DFT results

## Al6Ge5 [R-3c], Cr substituting for Al, 1 in 24
MACE-MPA-0 (machine-learned potential) results
substitution energy: 1.18 eV

## PdSnSe3 [P21/m]
LDA (VWN) results
calculated band gap: 0.00 eV

## MoBiO4(010) surface [Pnc2], 8.1 Å thick layer
DFT-PBEsol results
magnetic moment: 0.04 μB per atom

## TiPt(110) surface [P4/mmm], 9.8 Å thick layer
r2SCAN+SOC results
density of states within about 0.2 eV of the Fermi level: 1.268 states/eV per atom

## CsCu4S3 [P4/mmm], Ni substituting for Cu, 1 in 16
DFT (LDA) results
density of states within about 0.4 eV of the Fermi level: 0.531 states/eV per atom
spin polarisation near the Fermi level: -4.57 %
net spin moment of the cell: 1.017 μB
largest spin moment on one atom: 0.505 μB

## HfCu2 [P6/mmm]
r2SCAN+SOC results
density of states within about 0.4 eV of the Fermi level: 0.512 states/eV per atom

## CoPdGe4 [R-3m]
DFT-PBEsol results
remark: doubtful: it relaxed to a cell whose proportions differ from the given one's by over 8%
density of states within about 0.4 eV of the Fermi level: 0.374 states/eV per atom

## VCr3Al5 [Imm2]
DFT-PBEsol results
calculated band gap: 0.00 eV